{"compound": "HfCo6As4", "space_group": "P-6m2, hexagonal", "method": "r2SCAN meta-GGA", "average DOS within approximately ±0.4 eV of the Fermi level [states/eV per atom]": 0.710}
{"compound": "Rb4I7Cl", "space_group": "Amm2", "method": "HSE06 hybrid DFT", "average distance from I to the nearest atom [Å]": 3.053}
{"compound": "PtV2Se6", "space_group": "C2/m, monoclinic", "system": "freestanding sheet, 1-layer", "method": "r²SCAN+D3(BJ)", "average DOS within approximately ±0.2 eV of the Fermi level [states/eV per atom]": 0.276, "spin polarization near the Fermi level [%]": 50.22, "maximum local spin moment [μ_B]": 1.356}
{"compound": "(0 0 1) Ta3Mo surface", "space_group": "Pmma, orthorhombic", "system": "film 9.2 angstroms in thickness", "method": "r2SCAN meta-GGA", "average DOS within approximately ±0.2 eV of the Fermi level [states/eV per atom]": 1.009}
{"compound": "Rh5Cu", "space_group": "P4/mmm", "system": "(101) surface, 10.4 Å film", "method": "HSE06 hybrid DFT", "average DOS within approximately ±0.2 eV of the Fermi level [states/eV per atom]": 0.875}
{"compound": "(1 0 0) RuSbP surface", "space_group": "Pmn21, orthorhombic", "system": "film 12.1 angstroms in thickness", "method": "DFT (PBEsol)", "computed band-gap energy [eV]": 0.00}
{"compound": "SnPt2SSe5", "space_group": "Cm, monoclinic", "method": "rVV10", "E_form [eV/atom]": -0.36}
{"compound": "TiSiC2", "space_group": "P63mc", "system": "In substituting for Si, 1 in 8", "method": "optB88-vdW", "remark": "doubtful: it includes the strain energy of another functional's geometry", "substitutional energy [eV]": 3.29}